PBEsol ΔSCF on r2SCAN+rVV10 geometries gives a C atom (in C8H24N4Ta; bonded to 3 H and N; one of 8 alike) of reacted Ta(NMe2)5 (split into C8H24N4Ta (on Ru) and C2H6N (on Ru)) on bare Ru(0001) (coverage 0.99 per nm²) (remark: not checked against measurements; other products may be lower) a core-level C 1s binding-energy shift (relative to C bonded to 3 H and N in gaseous Ta(NMe2)5, after adding the adsorbate-free surface's work function) of 0.21 eV.
PBEsol ΔSCF on r2SCAN+rVV10 geometries gives a C atom (in a molecule with no bond to the surface; bonded to H and 2 C) of intact adsorbed acetylacetone (enol) on α-cristobalite SiO₂(101) with 4.9 Q³ silanols/nm² (coverage = 0.61/nm2) (remark: not checked against measurements) a core-level C 1s binding-energy shift (relative to C bonded to H and 2 C in gaseous Hacac) of 0.14 eV.
r2SCAN ΔSCF on r2SCAN+rVV10 geometries predicts that a C atom (bonded to 3 H and C) of intact adsorbed acetic acid on amorphous Al2O3 with 7.2 OH per nm² (coverage 0.90 per nm²) (remark: not checked against measurements; one small patch, and a learned potential made the glass; the surface is metastable, as it has a lower form) has a core-level C 1s binding-energy shift (relative to C bonded to 3 H and C in gaseous AcOH) of -0.36 eV, an initial-state part of the C 1s shift (relative to C bonded to 3 H and C in gaseous AcOH) of 0.48 eV and a final-state (screening) part of the C 1s shift (relative to C bonded to 3 H and C in gaseous AcOH) of -0.84 eV.
PBEsol ΔSCF on r2SCAN+rVV10 geometries gives a C atom (bonded to N and 3 C; one of 2 alike) of intact adsorbed SiH2(NHtBu)2 on hydroxylated monoclinic HfO₂(-111) surface (2.3 terminal OH/nm², 2.3 bridging OH/nm²) (coverage = 0.76/nm2) (remark: not checked against measurements) a core-level C 1s binding-energy shift (relative to C bonded to N and 3 C in gaseous SiH2(NHtBu)2) of -0.72 eV.